{"formula": "Mg₂Cu₃Zn", "sg": "R3̄m, No. 166", "xc": "r²SCAN", "EFG asymmetry parameter η at the Zn site": 0.00, "Zn quadrupolar coupling magnitude [MHz]": 18.2, "highest-frequency Zn NQR line [MHz]": 5.45}
{"formula": "C₇H₈AgN₃O₄", "sg": "P1̄, No. 2", "xc": "r2SCAN with spin–orbit coupling", "spin splitting of the valence band [meV]": 0.00, "valence-band spin-splitting coefficient α [eV Å]": 0.00, "spin-splitting energy ΔE (CB) [meV]": 0.00, "conduction band spin splitting parameter α_c [eV Å]": 0.00}
{"formula": "C₁₈H₁₈O₄S₂", "sg": "C2, No. 5", "xc": "r2SCAN+rVV10", "C 2p electron count per atom (filled states)": 2.7, "occupied C 2p band center relative to the valence band maximum [eV]": -5.32, "H 1s electron count per atom (filled states)": 0.7, "occupied H 1s band center relative to the valence band maximum [eV]": -5.87, "O 2p electron count per atom (filled states)": 4.4, "occupied O 2p band center relative to the valence band maximum [eV]": -4.37}
{"formula": "In₅GaSn₂", "sg": "Pbam, No. 55", "xc": "r²SCAN", "L* (CIELAB colour)": 96, "CIELAB a*": 0.00, "CIE b*": 0.00, "colour coordinate C* (CIELAB)": 1}
{"formula": "Ta₂AuAl₃", "sg": "P6₃/mmc, No. 194", "xc": "r²SCAN", "atomic volume [Å^3/atom]": 15.8}
{"formula": "CaPd2Ge2", "sg": "I4/mmm", "xc": "r²SCAN", "reflectance at 450 nm [%]": 35, "reflectance at 550 nm [%]": 54, "reflectance at 633 nm [%]": 57, "reflectance at 650 nm [%]": 57}
{"formula": "Ni14PtZn", "sg": "Amm2", "xc": "r²SCAN", "DOS(E_F) (with SOC) [per eV per atom]": 1.08, "cohesive energy with SOC [eV per atom]": 4.43}
{"formula": "NaAg₂Br₂Cl", "sg": "Cmc2₁, No. 36", "xc": "r2SCAN+rVV10", "NN Ag–Cl separation [Å]": 2.58, "NN Na–Cl separation [Å]": 2.64, "NN Ag–Br separation [Å]": 2.68}
{"formula": "CsNa4Cu3F12", "sg": "Im-3", "xc": "r²SCAN", "logarithmic volume derivative of the magnetic moment": 0.03, "incompressibility K [GPa]": 45.3}
{"formula": "CuAs₂Cl", "sg": "R3m, No. 160", "xc": "r2SCAN+rVV10", "atomic volume [Å^3/atom]": 20.4}
{"formula": "Li₃MnSbO₆", "sg": "C2, No. 5", "xc": "r2SCAN+U", "hole mass 2° off [101] [m0]": 2.4, "hole effective mass along [101̄] [m0]": 15, "hole effective mass along b [m0]": 26}
{"formula": "CaPd₃O₄", "sg": "Pm3̄n, No. 223", "xc": "r²SCAN", "plasmonic quality factor −ε_1/ε_2 at 633 nm": 0.06, "solar energy absorption of an opaque layer [%]": 61, "VLT (10 nm film) [%]": 47, "average interband contribution to Im(ε) in the 800–2500 nm range": 11}
{"formula": "CdAlSbTe", "sg": "R3m, No. 160", "xc": "HSE06", "theoretical lowest direct bandgap [eV]": 1.78, "theoretical E_g^SOC [eV]": 1.52, "theoretical lowest direct energy gap with spin–orbit effects [eV]": 1.52}
{"formula": "SrPt₂InSi", "sg": "P4/nmm, No. 129", "xc": "r²SCAN", "spectral extent of optical hyperbolicity [eV]": 0.00, "average interband contribution to Im(ε) in the 800–2500 nm range": 35}
{"formula": "ScPd₂Au₂", "sg": "C2/m, No. 12", "xc": "r²SCAN", "Re(ε) at 633 nm": 6.7, "optical dielectric constant (imaginary part, 633 nm)": 18}
{"formula": "Al2SnO(BO3)2", "sg": "R32", "xc": "r²SCAN", "incompressibility K [GPa]": 103}
{"formula": "K₂In₂SnSe₆", "sg": "C2/m, No. 12", "xc": "r2SCAN+rVV10", "K 3p electron count per atom (filled states)": 6.0, "occupied K 3p band center relative to the valence band maximum [eV]": -13.49, "In 5s electron count per atom (filled states)": 1.0, "occupied In 5s band center relative to the valence band maximum [eV]": -5.38, "In 5p electron count per atom (filled states)": 1.6, "Sn 5s electron count per atom (filled states)": 1.2}
{"formula": "Pd₄Cu₅Ge", "sg": "P1̄, No. 2", "xc": "r²SCAN", "remark": "metallic, and in good metals electrons carry most of the heat", "bulk modulus divided by modulus of rigidity": 3.12, "longitudinal sound velocity [km s⁻¹]": 4.85, "transverse wave speed c_T [km s⁻¹]": 2.30, "average sound velocity [km s⁻¹]": 2.58, "characteristic Debye temperature Θ [K]": 326, "theoretical minimum κ_L [W/(m·K)]": 0.94}
{"formula": "GdSiTe3", "sg": "R-3", "xc": "r2SCAN+rVV10", "distance between nearest silicon atoms [Å]": 2.31, "NN Si–Te separation [Å]": 2.52, "NN Gd–Te separation [Å]": 3.13}
{"formula": "K₂TmPuO₆", "sg": "Fm3̄m, No. 225", "xc": "HSE06", "remark": "4f levels left out", "theoretical band gap [eV]": 3.11}
{"formula": "Sr₂Mg₃Zn₄Al", "sg": "P4̄m2, No. 115", "xc": "r²SCAN", "Zn 3d electron count per atom (filled states)": 10, "occupied Zn 3d band center relative to the Fermi level [eV]": -7.36, "Al 3p electron count per atom (filled states)": 3.5, "occupied Al 3p band center relative to the Fermi level [eV]": -2.13}
{"formula": "KPt₂F₁₁", "sg": "Ibam, No. 72", "xc": "r²SCAN", "formation energy from the elements [eV per atom]": -1.65}
{"formula": "Ca₂CuN₂", "sg": "I4/mmm, No. 139", "xc": "r²SCAN", "position of the reflectivity dip [nm]": 680, "reflectance at the dip [%]": 13}
{"formula": "Mg₃WO₆", "sg": "Pa3̄, No. 205", "xc": "HSE06", "theoretical lowest direct bandgap [eV]": 5.19, "theoretical E_g^SOC [eV]": 5.06, "theoretical lowest direct energy gap with spin–orbit effects [eV]": 5.09}